Computed values

orthorhombic intermetallic Ti5Pt [Cmmm]; DFT-PBEsol; lowest optical phonon at the zone centre (negative if imaginary) 91.67 cm⁻¹
monoclinic yttrium niobium selenide (YNbSe4) [C2/c], biaxially strained by +1% in the (010) plane; DFT-r2SCAN; longest distance from Nb to its first shell of neighbours 2.725 Å; strain normal to the (010) plane -0.866 %